Task: estimate the PET-OMAD-S (machine-learned potential) result for Heusler ScNi2In.
Answer: atomic volume 14.8 A^3/atom